Computed values

SnSi2 (I4/mmm) by DFT (PBEsol) => density of states within about 0.2 eV of the Fermi level 0.463 states/eV per atom, mean Fermi velocity 12.51 10⁵ m/s, energy relative to the C2/m structure 46.92 meV/atom
Mn3FePd4 (No. 10), -1% biaxial strain in the (001) plane by vdW-DF2 => density of states within about 0.2 eV of the Fermi level 0.721 states/eV per atom, spin polarisation near the Fermi level -53.94 %, largest spin moment on one atom 3.710 μB
CaAuZn2Ge (No. 107) by hybrid DFT (HSE06) => density of states within about 0.2 eV of the Fermi level 0.277 states/eV per atom
simple cubic Bi by rev-vdW-DF2 => density of states within about 0.2 eV of the Fermi level 0.581 states/eV per atom, mean Fermi velocity 16.23 10⁵ m/s
TiMo (No. 59) by DFT (PBEsol) => density of states within about 0.2 eV of the Fermi level 0.977 states/eV per atom, shear modulus (Hill average) 72.96 GPa, Young's modulus (Hill average) 192.7 GPa, Poisson's ratio (Hill average) 0.320, longitudinal speed of sound in a polycrystal 6.018 km/s, transverse speed of sound in a polycrystal 3.095 km/s
Co2PtPd (No. 47) by PBEsol+SOC => density of states within about 0.2 eV of the Fermi level 1.169 states/eV per atom, largest spin moment on one atom 1.822 μB, largest orbital moment on one atom, in size 0.099 μB
TaTiMoPd (No. 99), +4.5% shear strain between [100] and [001] by hybrid DFT (HSE06) => density of states within about 0.2 eV of the Fermi level 0.476 states/eV per atom, mean Fermi velocity 4.949 10⁵ m/s
A15 Nb3Si (Pm-3n), -2.25% biaxial strain in the (001) plane, other dimensions held by hybrid DFT (HSE06) => density of states within about 0.2 eV of the Fermi level 0.782 states/eV per atom